Calculated properties

Sc4SbTe3S [Cm, #8] was studied in DFT (LDA) (remark: doubtful: it includes the strain energy of another functional's geometry), where its energy of mixing from Sc4SbTe4 and Sc4SbS4 in the C2/m structure equals 15.26 meV/atom.